DFT results

compound & space group & system & functional & remark & result \\
\hline
A-type lanthanum sesquioxide & - & Bᵢ diffusion, path: the lowest for long-range travel within one plane, charge -1 & PBEsol & a change of spin could lower the barrier; a rival form or path lies close; not checked against measurements & ΔVm (> 0 if the migration barrier rises under compression) -14.1 Å^3 \\
the reaction Mo(CH2CHCH2)(CO)2* → Mo(CO)2* + CH2CHCH2* on Mo(111) & - & - & harmonic transition-state theory on RPBE//rev-vdW-DF2 & the barrier may be far too high, as the path may not begin at the reactant's lowest pose & log10 of the forward rate coefficient in s⁻¹ at 200 °C 6.2; log10 of the forward rate coefficient in s⁻¹ at 300 °C 7.6; log10 of the forward rate coefficient in s⁻¹ at 400 °C 8.6; log10(k_rev/s⁻¹) at 300 °C, per site at unit coverages 9.2 \\
F diffusion along the coincidence interface of Rh(111) with bcc Ta(110) & - & 6:5 surface unit cells, twist angle 19.5°, in-plane strain in Ta of -0.4% and -2.4% & r2SCAN & this method missed its lab check; an idealized interface; the defect probably lies lower away from the interface & activation energy for diffusion along [1̄01] (including any defect formation energy) 0.60 eV \\
adsorbed WOF₄ on tetragonal WSi₂(112) (Si termination, 12.9 O/nm² preadsorbed) & - & surface cell area 1.24 nm² & r2SCAN+rVV10//rev-vdW-DF2 & the same calculation in rev-vdW-DF2 missed its lab check on clean surfaces; the surface itself rearranges; it may split as it lands; may include a further rebuilding of the surface & surface binding energy of the adsorbate, Eb (negative if bound) -0.79 eV; adsorption energy penalty vs. the clean surface (positive = weaker binding) -0.16 eV \\
a-GaZnO (Ga:Zn = 1:2) & - & Ga atom (bonded to 5 O; to 4 O without the defect; 3.19 Å from the defect) at an O vacancy (charge 0; the missing O was bonded to 1 Ga and 3 Zn; nearest metals Zn at 1.4 Å, Zn at 1.8 Å, Zn at 1.8 Å, Ga at 3.2 Å and Zn at 3.2 Å) & LAK on r2SCAN geometries & such values missed their lab check; a learned potential made the glass; includes a lasting rearrangement of the glass & ⁷¹Ga quadrupole coupling constant (C_Q) 25.9 MHz \\
zinc-blende indium monophosphide & No. 216 & carbon at an interstitial site, defect charge of +2 & r2SCAN & - & C self-force constant along the softest principal axis 1.6 eV/Å²; on-site force constant of C along the intermediate principal axis 1.6 eV/Å²; on-site IFC of C (stiffest axis) 54.4 eV/Å² \\
aqueous conversion of [Zr(C6H10NO4)(OH)(H2O)2] (capped octahedral, singlet, ligand bound by 2 alcohol O, 1 amine N and 1 carboxyl O) to [Zr(C6H10NO4)(OH)(H2O)] (octahedral, singlet, ligand bound by 2 alcohol O, 1 amine N and 1 carboxyl O) & - & balanced by liquid water; ligand, in any protonation state: bicinate & ωB97M-V/SMD//B3LYP-D4 with no outer waters & not checked against measurements & standard free energy change ΔG° at 25 °C 3.3 kJ mol⁻¹ \\
CH₃CH₂I* → CH₃CHI* + H* on Ir(111) precovered with 1.9 hfac nm⁻² & - & 1.61 nm² cell, hfac: hexafluoroacetylacetonate & harmonic transition-state theory on rev-vdW-DF2 & this method missed its lab check on clean surfaces' barriers; any barrier to entering the layer is left out & log10 of the unblocked reaction probability per gas-surface encounter at 300 °C (no blocking by the layer) -0.3 \\
a-GaZnO (Ga:Zn = 2:1) & - & O atom (of a hydroxyl; neighbours Ga at 1.89 Å (which has 4 O), Ga at 2.14 Å (5 O); H at 0.979 Å; 0.98 Å from the defect) at interstitial H (charge +1; as a hydroxyl; nearest metals Ga at 2.3 Å, Ga at 2.6 Å, Ga at 2.7 Å, Ga at 3.1 Å and Ga at 3.3 Å), broadening = 1 eV, energy calibrated to expt. ZnO peak & LAK with a full core hole on r2SCAN geometries & not checked against measurements; a learned potential made the glass; includes a lasting rearrangement of the glass & O K-edge absorption cross section at the 1st of 2 peaks 1.62 Mb; maximum cross-section σ_max of O K-edge absorption peak 2 of 2 0.90 Mb \\
the reaction Rh(C2H4)2(Cp)* + O* → Rh(cyclo[CCHCHCHCH])(C2H4)2* + OH* on Rh(211) precovered with 7.9 O per nm² & - & 1.78 nm² cell & harmonic transition-state theory on RPBE//rev-vdW-DF2 & the layer rearranges into a higher form than its reference, and a lower one may exist; an adsorbate's ring lies on the surface, and has nearly left its metal; an adsorbed state may be short-lived; may be too fast, as any rise to the separated fragments isn't counted & log10 of the forward rate constant in s⁻¹ at 200 °C, per site at unit coverages -1.1; log10 of the forward rate constant in s⁻¹ at 300 °C, per site at unit coverages 1.4; log10 of the forward rate constant in s⁻¹ at 400 °C, per site at unit coverages 3.1 \\
boron nitride & - & primary B recoil, hexagonal BN structure, bonded to 3 N, 192-atom cell at 0 K, at r2SCAN+rVV10's lattice, kicked about 3° off [0001], 88° from pointing at a bonded neighbour, on a line that passes 0.2 Å from the N atom 3.2 Å ahead & r2SCAN molecular dynamics & - & greatest distance of the primary recoil atom from its original site for an initial kinetic energy of 11.9 eV 1.51 angstrom; greatest distance of the primary recoil atom from its original site for an initial kinetic energy of 14.3 eV 1.73 angstrom; greatest distance of the primary recoil atom from its original site for an initial kinetic energy of 17.2 eV 1.92 angstrom; greatest distance of the primary recoil atom from its original site for an initial kinetic energy of 20.6 eV 2.07 angstrom; greatest distance of the primary recoil atom from its original site for an initial kinetic energy of 24.8 eV 2.20 angstrom; greatest distance of the primary recoil atom from its original site for an initial kinetic energy of 29.7 eV 2.30 angstrom \\
diamond cubic Si & Fd-3m & B on Si's site next to interstitial Cr, net spin 4 μB at charge +1 and 5 μB at charge 0 & DD-r2SCAN & - & (0/1+) level relative to the valence band maximum 0.08 eV; (0/1+) level's depth below the conduction band minimum 1.07 eV \\
bixbyite diindium trioxide & - & titanium substituting for indium complexed with zinc substituting for indium, charge 0, on the In site with 6 O at 2.18 Å and the In site with 6 O at 2.13 to 2.23 Å, atom: Ti with 6 O at 1.86 to 2.14 Å, part of the defect & r2SCAN ΔSCF & such values missed their lab check, which had only other elements & Ti 2p core-level binding energy shift relative to substitutional Ti on the In site in charge state +1 -0.46 eV; Ti 2p BE shift due to initial-state effects, relative to the Ti-on-In defect at q = +1 -0.51 eV; final-state contribution to the Ti 2p core-level shift relative to Ti on the In site in charge state +1 0.05 eV \\
dissociation of adsorbed CH₂C(O)CHC(O)O into adsorbed CHC(O)CHC(O)O and H on Pt(111) & - & - & harmonic transition-state theory on optB88-vdW//rev-vdW-DF2 & the same calculation in rev-vdW-DF2 missed its lab check on barriers & log10 of the forward rate coefficient in s⁻¹ at 200 °C 2.7; log10 of the forward rate coefficient in s⁻¹ at 300 °C 4.5; log10 of the forward rate coefficient in s⁻¹ at 400 °C 5.8; log10(k_rev/s⁻¹) at 300 °C, per site at unit coverages 6.9 \\
hydroxylated monoclinic ZrO₂(1̄11) surface (4.5 bridging OH/nm²) & - & Co atom (in C12H10Co2O6; bonded to 6 C and Co) of reacted dicobalt hexacarbonyl tert-butylacetylene (rearranged), adsorption density 0.75 nm⁻² & HSE06 ΔSCF on r2SCAN+rVV10 geometries & not checked against measurements; other products may be lower; less sure for a transition metal in a compound & core-level Co 2p3/2 binding-energy shift (relative to Co bonded to 5 C and Co in gaseous CCTBA) -0.82 eV \\
intermediate of the gas-phase ligand exchange Ir(CH2CHCHCH2)Cp + AlCl3 → Ir(CH2CHCHCH2)Cl + AlCpCl2 & - & S = 0, new bonds formed and old bonds not yet broken & r2SCAN-D4//ωB97X-D3(BJ) & not checked against measurements & relative enthalpy ΔH at 298 K (isolated reactants taken as zero) -11.6 kJ mol⁻¹ \\
fourth transition state in the aqueous cleavage of the Si-N bond of Si(NH2)(OH)2-N(SiH3)2 (a cluster model of silicon nitride) by OH⁻ with N(CH3)4⁺ & - & 3 further explicit waters, etchant at 1 mol/L, its parts already together, associative path; at this point: Si-N breaks and H transfer & ωB97M-V/SMD//B3LYP-D4 & - & WBI(Si–N_leaving) 0.18; intrinsic atomic orbital (IAO) charge on the Si center 1.82 e; intrinsic atomic orbital (IAO) charge of the departing nitrogen -1.37 e \\
zinc-blende gallium monophosphide & - & cadmium substituting for gallium complexed with cadmium substituting for gallium, ground-state configuration in each charge state & r2SCAN & not checked against measurements & lowest eigenvalue of the elastic dipole tensor in charge state -1, with the Fermi level at the VBM (positive for lattice expansion) 4.2 eV; middle principal elastic dipole moment at charge -1, Fermi level at VBM (sign convention: positive expands the crystal) 12.0 eV; largest elastic dipole eigenvalue at charge -1, Fermi energy at the valence-band maximum (positive if the lattice expands) 12.6 eV \\
wurtzite gallium mononitride & - & phosphorus substituting for nitrogen complexed with a nitrogen self-interstitial, charge 0, spin 1/2, about Cs symmetry, nucleus: Ga with 3 N at 1.92 to 1.97 Å and 1 P at 2.18 Å, 2.18 Å from the atom with the most spin & HSE06 & the isotropic part lacks core polarization & A_iso(⁶⁹Ga) -62.4 MHz; Ga-69 dipolar hyperfine constant A_dip (A∥ = A_iso + 2A_dip) -4.73 MHz \\
Zn4SeS3 & P-43m & Si on S's site, an ordered alloy & HSE06 & the host's gap may be too narrow & (2-/1-) level relative to the valence band maximum 2.45 eV; (2-/1-) level's depth below the conduction band minimum 0.59 eV \\
tantalum diboride & No. 191 & indium at an interstitial site & optB86b-vdW on r2SCAN geometries & not checked against measurements; it pushes an atom of B off its site & solution energy of In relative to bulk In 12.29 eV \\
a-InZnO (In:Zn = 1:5) & - & O atom (bonded to 2 In and 2 Zn; 3.71 Å from the defect) at an O vacancy (charge 0; the missing O was bonded to 2 In and 2 Zn; nearest metals Zn at 1.7 Å, In at 1.9 Å, In at 2.3 Å, Zn at 2.3 Å and Zn at 2.9 Å) & HSE06 on r2SCAN geometries & such values missed their lab check; a learned potential made the glass; it may ionize in a larger cell & C_Q(¹⁷O) -2.67 MHz \\
a-InGaO (In:Ga = 2:1) & - & O atom (bonded to 3 In at 2.03 to 2.12 Å), undefected host, quenched structure no. 4 & HSE06 on r2SCAN geometries & such values missed their lab check; a learned potential made the glass & C_Q(¹⁷O) 5.73 MHz \\
transition state for gas-phase ligand exchange between GeH(CH₂CH₃)₃ and Zn(C₂H₅)₂ to give Ge(CH₂CH₃)₄ and ZnH(C₂H₅) & - & along the singlet reaction coordinate & ωB97X-D3(BJ) & - & imaginary-mode wavenumber (magnitude) 227 cm^-1; germanium–zinc interatomic distance for the additional bond joining the reactants 2.57 angstrom; Mayer bond index of the additional Ge–Zn bond joining the two reactants 0.31; Hirshfeld charge of the first reactant fragment 0.01 e \\